Calculated properties

We ran PBEsol on HSE06 geometries on Li on Zn's site next to N on O's site in InGaZnO4 (space group P2/m) (Ga and Zn ordered in rows, charge +3, spin 1/2, on the O site with 2 Ga and 2 Zn at a mean 1.99 Å, about C1 symmetry, nucleus: Ga with 5 O at 1.84 to 2.11 Å, 2.67 Å from the atom with the most spin) and found that its nuclear quadrupole coupling constant (NQCC) of gallium-69 is 27.8 MHz and its N↑ − N↓ in the atom's Voronoi cell is 0.010 electrons.
When an ordered monolayer of the alkene C14H28 (Si-H* + R-CH=CH2 → Si-CH2CH2R*, R = dodecyl) on H-terminated Si(111) (one H per surface Si atom) (surface density 5.21 molecules per nm², 2 in each cell) is calculated with rev-vdW-DF2 (remark: this kind of calculation missed its lab check; such changes were mostly too negative), the work function change upon coating (vacuum level shift, no band bending) is -0.92 eV.
When the fluorine-magnesium pair (FO–MgSi) in low quartz (silicon dioxide) (charge 0, spin 1/2, about C1 symmetry, nucleus: O with 2 Si at 1.60 to 1.62 Å, 2.56 Å from the atom with the most spin) is calculated with DD-PBE0 on HSE06 geometries (remark: HSE06, which gave the structure, may spread the hole too far), the ¹⁷O A_iso is -8.37 MHz, the ¹⁷O anisotropic hfi parameter (A∥ − a)/2 is -5.34 MHz, the ¹⁷O nuclear quadrupole coupling e²Qq/h is -5.23 MHz and the N↑ − N↓ in the atom's Voronoi cell is 0.025 electrons.
When an unsupported 4-cation-layer HfO2 (-111) slab cleaved from the monoclinic P21/c phase (bare surfaces) is calculated with one-shot HSE06 on r2SCAN+rVV10 orbitals and geometries (remark: not checked against measurements), the surface formation energy (mean of both faces) is 1.1 J/m² and the E − E(bulk monoclinic P21/c) is 383.6 meV per cation.
When the reaction O2* → 2 O* on Ru(0001) precovered with 1.3 dmbd per nm² (1.59 nm² cell, dmbd: 2,3-dimethylbutadiene) is calculated with harmonic transition-state theory on RPBE//rev-vdW-DF2, the log10 of the backward rate constant in site⁻¹ s⁻¹ at 300 °C and unit coverages is -18.5.
When a freestanding 2.96-nm-thick (110)-oriented thin film of IrAl intermetallic (space group #221) (14 ML thick) is calculated with RPBE on rescaled r2SCAN geometries (remark: this method missed its lab check on elements' work functions), the Φ is 4.91 eV.